First-principles data

Q: What does r2SCAN meta-GGA give for an O atom (bonded to 2 In and 1 Zn; 3.48 Å from the defect) at interstitial H (charge +1; as a hydroxyl; nearest metals Zn at 2.6 Å, Zn at 2.6 Å and In at 3.1 Å) in a-InGaZnO₄ at a low density of 4.75 g/cm³ (remark: not checked against measurements; a learned potential made the glass; without the cell's charged background, about 0.2 eV higher per unit of positive charge; with the core hole its sign may differ)?
A: The initial-state oxygen 1s core-electron binding energy minus its mean value in the film without defects is 0.15 eV and the initial-state O 1s core-level binding energy shift relative to the same atom in the defect-free structure is 0.09 eV.

Task: estimate the PBEsol (partly with r2SCAN force constants) + T-matrix and Boltzmann transport result for a Ca atom occupying a Si lattice site (Ca(Si)) in 4H-SiC (P6₃mc) (4H structure, k site of the Si sublattice, defect charge +1, 3 unpaired spins, scattering by free electrons and holes omitted, mean over crystal directions) (remark: the same calculation in r2SCAN missed its lab check on dopants that give free carriers; the defect's scattering is probably a little low; leaves out scattering by the defect's spin or reorientation; rough, as it's largely extrapolated to long waves; from a small supercell, whose images affect the defect strongly).
Answer: lattice thermal conductivity (LTC) with 1 × 10^21 defects/cm^3 at room temperature 49.6 W/m-K

Task: estimate the LAK on r2SCAN geometries result for an In atom (neighbours O at 2.09, 2.16, 2.19, 2.25, 2.27 and 2.29 Å; nearest metal Zn at 3.01 Å; 4.41 Å from the defect) at an O vacancy (charge +1; the missing O was bonded to 1 Ga and 3 Zn; nearest metals Ga at 1.8 Å, Zn at 2.1 Å, Zn at 2.2 Å, Zn at 2.2 Å and In at 2.9 Å) in amorphous In-Ga-Zn oxide (In:Ga:Zn = 1:1:2) (remark: not checked against measurements; a learned potential made the glass; it may ionize in a larger cell; the isotropic part lacks core polarization; this form is never the stable one in HSE06).
Answer: isotropic hyperfine constant A_iso of ¹¹⁵In 70.1 MHz, ¹¹⁵In hyperfine coupling tensor principal component (smallest in magnitude) 68.7 MHz, intermediate-magnitude principal value of the ¹¹⁵In hyperfine tensor 69.1 MHz and largest-magnitude principal value of the ¹¹⁵In hyperfine tensor 72.4 MHz

Q: What does PBE0-D3(BJ)//ωB97X-D3(BJ) give for the gas-phase dissociative electron attachment e⁻ + Hdmap → CH3CH(CH2)OH + NMe2⁻ (parent molecule: 1-dimethylamino-2-propanol) (remark: not checked against measurements)?
A: The thermochemical threshold at 0 K is 2.89 eV.

Q: What does LC-ωPBE-D3(BJ)/SMD//B3LYP-D4 give for the aqueous oxidation of the Ga-P bond of Ga(OH)2(H2O)-PH2 (a cluster model of GaP) by H2O2 (3 further explicit waters, etchant at 1 mol/L, multistep oxidation) (remark: this method missed its lab check; includes the metal's uptake of water; the metal may hold too few waters)?
A: The ΔG(separated reactants → reactant complex) at 25 °C is -6.8 kJ mol⁻¹, the Gibbs energy of the first transition state relative to the separated reactants (P-O forms, O-O breaks and 2 H transfers, 25 °C) is 132.0 kJ/mol, the Gibbs energy of the first intermediate relative to the separated reactants (with the bond whole and no new group other than water on the metal after the oxidant has split, 25 °C) is -332.4 kJ/mol, the ΔG_TS2 relative to the free reactants (Ga-O bond forming, T = 25 °C) is -309.4 kJ mol⁻¹, the Gibbs energy of the second intermediate relative to the separated reactants (with the bond whole and a new group other than water on the metal after the oxidant has split, 25 °C) is -318.8 kJ/mol and the G(product complex) − G(separated reactants) at 25 °C is -343.5 kJ mol⁻¹.

Q: What does ωB97M-V/SMD//B3LYP-D4 with no outer waters give for the aqueous species HfCl₂(H₂O)₅²⁺ (distorted pentagonal bipyramidal, singlet)?
A: The HOMO energy level (E_HOMO) is -10.806 eV, the orbital energy of the possibly diffuse LUMO is 0.281 eV, the continuum solvation free energy ΔG_solv is -1034.1 kJ mol⁻¹ and the dipole moment (origin at the center of mass) is 20.29 D.

Q: What does r2SCAN with spin–orbit coupling + Boltzmann transport with a constant relaxation time give for NaCl-type ZrAs (DFT-r2SCAN optimised crystal structure) (remark: the same calculation in r2SCAN missed its lab check on Hall coefficients for a constant mean free path; the lattice has imaginary phonons at 295 K in one or more functionals)?
A: The weak-field ordinary Hall coefficient at 295 K is -2.19 ×10⁻¹⁰ m³/C.

Q: What does r2SCAN+rVV10 give for Pca21-phase HfO₂ with tin on 3.12% of its cation sites and charge-uncompensated vacancies on 3.12% of its O sites (zero external stress, one Hf₃₁SnO₆₂ SQS supercell, one domain, index 1 for the long axis and 3 for the polar axis, pointing along P relative to fluorite) (remark: not checked against measurements)?
A: The elastic stiffness constant C44 is 93 GPa, the elastic stiffness constant C55 is 93 GPa and the elastic stiffness constant C66 is 124 GPa.

Q: What does RPBE on r2SCAN geometries give for one impact of a neutral 50 eV Ar atom on clean (-111) surface of monoclinic HfO₂ (incident along the normal, aimed at a point 0.1 Å from the middle of the widest gap between the top atoms, on a line that passes 0.30 Å from O 2.0 Å below the top and 1.78 Å from Hf 1.5 Å below the top, slab at 0 K, at the moment of the greatest force on the projectile) (remark: not checked against measurements; one trajectory, not a mean)?
A: The potential energy referenced to the undisturbed surface and a distant projectile is 22.88 eV.

Task: estimate the RPBE//rev-vdW-DF2 result for the reaction Si(CH3)3(OH)* → Si(CH3)3* + OH* on Mo(110).
Answer: E_a from the adsorbed reactant 1.01 eV and E_TS relative to the gas-phase reactant 0.88 eV

Q: What does rev-vdW-DF2 give for SiHCl₃ adsorbate on TaSi₂(10-12), Si-terminated (remark: some starts fell apart, so it may be short-lived)?
A: The ΔZPE of adsorption is 0.02 eV, the sum of net atomic Bader charges over the adsorbate is -0.04 e, the ΔΦ upon adsorption (1 adsorbate per 1.53 nm²) is -0.26 eV and the highest harmonic vibrational frequency of the adsorbate is 2236 cm⁻¹.

Q: What does r2SCAN+rVV10 give for vacancy-compensated Gd-doped Pca2₁ ZrO₂, Gd on 6.25% of cation sites and vacancies on 1.56% of O sites ((001) layer under equibiaxial strain of +2%, one Zr₃₀Gd₂O₆₃ special quasi-random cell, domain-wall-free switching through Pbcm with oxygen displaced across the cation layers) (remark: 4f levels left out)?
A: The volume per cation at the transition state is 34.16 Å³ and the calculated energy band gap (at the transition state) is 3.24 eV.

Task: estimate the ωB97M-V//ωB97X-D3(BJ) result for the gas-phase ion-pair formation e⁻ + HfCp2 → HfCp⁺ + Cp⁻ + e⁻ (remark: not checked against measurements; a ground state's spin is unsure; spin-contaminated).
Answer: thermochemical threshold at 0 K 8.70 eV

Q: What does a collision-limit estimate on r2SCAN-D4//PBE0-D3(BJ) with Lindemann falloff give for the gas-phase reaction Al(N(CH3)2)2Cl → Al(N(CH3)2)(CH3N)Cl + CH3 (remark: not checked against measurements)?
A: The log k upper limit (base 10, k in s⁻¹) at 300 °C and 100 Pa N₂ is -9.8.

Task: estimate the r2SCAN+rVV10 result for the reaction O-InMe2* + O3 → O-InMe(CH2-OOOH)* (oxidant's insertion; following O-H* + InMe3 → O-InMe2* + CH4; the grafted In is bonded to one O and one OH of the surface) on α-cristobalite SiO2(101) with 4.9 single silanols per nm² (1.63 nm² cell) (remark: not checked against measurements; one determinant describes ozone poorly).
Answer: transition-state energy relative to the separated reactants 0.27 eV and barrier for the reverse reaction 2.30 eV

Q: What does r2SCAN-D4//ωB97X-D3(BJ) give for the gas-phase bond fission of WH₂Cl₂ yielding WHCl₂ + H (remark: not checked against measurements)?
A: The bond cleavage energy at 0 K is 2.97 eV.

Task: estimate the r2SCAN + Boltzmann transport with electron-phonon scattering result for L12 Au₃Cu (remark: this method missed its lab check).
Answer: electron-phonon resistivity ρ_e-ph at T = 295 K 4.93 uOhm cm and carrier mean free path of the electrons at 295 K, as the ρλ product over the electron-phonon resistivity 20.7 nm

Task: estimate the optB88-vdW//rev-vdW-DF2 result for cyclo[CH(SiH₃)CHCHCHCH]* ⟶ (Cp)* + SiH₃* on NiSi₂(111) with Si termination (remark: not checked against measurements).
Answer: Δ_rE for separately adsorbed species -0.16 eV

Task: estimate the r2SCAN meta-GGA result for a Zn atom (bonded to 4 O; 3.77 Å from the defect) at interstitial H (charge -1; as H on metal; nearest metals Zn at 1.6 Å, In at 2.3 Å, In at 2.5 Å, Zn at 2.8 Å and In at 3.1 Å) in amorphous oxide of In and Zn in the atomic ratio 1:2 (remark: not checked against measurements; a learned potential made the glass; the structure isn't a minimum in HSE06; usually not the lowest form at this charge; includes a lasting rearrangement of the glass; without the cell's charged background, about 0.2 eV higher per unit of positive charge; with the core hole its sign may differ).
Answer: initial-state zinc 1s core-electron binding energy minus its mean value in the film without defects 0.15 eV and initial-state Zn 1s core-level binding energy shift relative to the same atom in the defect-free structure 0.07 eV

Q: What does ωB97X-D3(BJ) give for gaseous ZrEt⁻ (triplet, anion of: ethylzirconium)?
A: The r(Zr-C) (center to ligand) is 2.267 Å.

Q: What does r2SCAN meta-GGA give for an O atom (bonded to 2 In and 1 Zn; 2.39 Å from the defect) at interstitial H (charge +1; as a hydroxyl; nearest metals Ga at 2.4 Å, In at 2.6 Å, In at 2.7 Å, In at 3.0 Å and Ga at 3.3 Å) in amorphous In-Ga-Zn-O (In:Ga:Zn = 2:2:1) (remark: such values missed their lab check; a learned potential made the glass; includes a lasting rearrangement of the glass)?
A: The ¹⁷O QCC (C_Q) is 6.04 MHz and the asymmetry parameter of the nuclear quadrupole interaction is 0.50.

Task: estimate the r2SCAN meta-GGA result for the recoil ejection of F from the surface of clean Si(100)-p(2×2) buckled-dimer surface after addition of 5.1 F atoms per nm² (1.18 nm² slab at 0 K, outermost F launched along the outward normal, 1 bond to substrate Si) (remark: Bader's method divides the host's own bonds unreliably).
Answer: avg. Bader charge (bonded Si neighbors, pre-kick) 0.83 e

Q: What does transition-state theory on rev-vdW-DF2//r2SCAN+rVV10 give for the reaction MoCl5 → MoCl4* + Cl* at a full inhibitor layer of acetic acid (bound by AcOH + OH* → C2H3O2* + H2O; 5.7 per nm²), less one molecule per cell, on w-CoO(0001) with a bridging OH density of 5.7 × 10¹⁴ cm⁻² (Co native oxide model) (1.40 nm² surface unit cell, gas-phase pressure of 10 Pa) (remark: not checked against measurements; from a constrained structure, not a true saddle; in the adsorbed product the ligand only bridges to the surface; its electronic state is in doubt; other bonds change too; the rate leaves out the wait in a deeper state, so may be far too fast; the top may be a constrained point on the way into the layer; this method nearly closes the oxide's gap; with estimated vibrations)?
A: The log k_b (base 10, backward reaction, s⁻¹) at 400 °C is -2.0.

Q: What does r2SCAN on r2SCAN+rVV10 geometries give for the adsorbed product of the step Hf-N-H* + AlMe3 → Hf-N-AlMe2* + CH4 (earlier: HfCl4 binds at N-H and loses Cl as HCl, then NH3 replaces the grafted group's Cl with NH2, releasing HCl (three times)) on (0001) surface of β-Si₃N₄ with NH₂ and NH coverages of 6.0 and 6.0 nm⁻² (θ = 0.67 nm⁻²) (remark: the product may have lower forms)?
A: The adsorbate-induced VL shift vs. the surface before adsorption is 1.06 eV.